DFT results

NdHI2 in No. 160 / rVV10 (remark: not the ground state) / heat of formation: -1.47 eV atom⁻¹
Hf2AuAl in I4/mmm / LDA / heat of formation: -0.48 eV atom⁻¹
LaMg4Ba3 in No. 123 / HSE06 (remark: doubtful: it includes the strain energy of another functional's geometry) / heat of formation: -0.09 eV atom⁻¹
rhombohedral TiBaO3 / r2SCAN+D3(BJ)-ATM / heat of formation: -3.46 eV atom⁻¹; vs lab value: TiBaO3 (tetragonal, P4mm): formation enthalpy -1641 kJ/mol
CoWTi4 in No. 65 / MACE-MPA-0 (machine-learned potential) / heat of formation: -0.10 eV atom⁻¹
AlIn2BSb4 in No. 38 / PET-MAD-S 1.6 (machine-learned potential) / heat of formation: 0.06 eV atom⁻¹
BiSnCo in No. 166 / r2SCAN+rVV10 (remark: doubtful: it includes the strain energy of another functional's geometry) / heat of formation: 0.18 eV atom⁻¹
NiCrY2Ge4 in No. 38 / SevenNet-0 (machine-learned potential) (remark: not the ground state) / heat of formation: -0.58 eV atom⁻¹